Simulation summary

DFT (r2SCAN) run on chalcopyrite BeSiN2 [I-42d], +2.4% uniaxial strain along [001], other dimensions held finished: strain energy per atom = 6.219 meV per atom, uniaxial stress (+ tensile, − compressive) = 10.07 GPa